DFT results

DFT-HSE06 predicts that the EuCd2Sb2 (0001) surface (P-3m1) (7.4 Å thick) has a net spin moment of 1.40 μB/atom.

DSH predicts that Ti5Pt5Ge3Si2 (Imm2) has a calculated largest energy gap near the Fermi level of 1.436 eV and a calculated energy gap between occupied and unoccupied states of 1.436 eV.

DFT-PBEsol gives CoCu4 (R-3m) an elastic constant C13 of 107.8 GPa, an elastic constant C33 of 311.9 GPa, an elastic constant C44 of 58.05 GPa, a maximum site-projected spin moment of 1.553 μB, an isotropic Poisson ratio (VRH) of 0.332 and a polycrystalline P-wave velocity of 5.391 km/s.

DFT-r2SCAN predicts that the (10-11) surface of Ta3C2 (R-3c) (6.7 Å film) has an electron work function of 3.65 eV.

DFT-PBEsol predicts that the (101) surface of Ta4VMn5 (P4/mmm) (8.8 Å film) has an electronic density of states near the Fermi level (within about 0.2 eV) of 0.850 states/eV per atom.

HSEsol gives the Fe5Co3PtNi (110) surface (P4mm) (7.7 Å thick) (remark: doubtful: it includes the strain energy of another functional's geometry) a surface energy γ of 2.52 J/m².

PET-OMat-S (machine-learned potential) gives HfZr2NbN4 (R-3m) a volume per atom of 11.7 Å³ per atom.

DFT-PBEsol gives CoPtCuAl5 (P4mm) a lowest zone-center optical phonon frequency (negative if imaginary) of 63.57 cm⁻¹.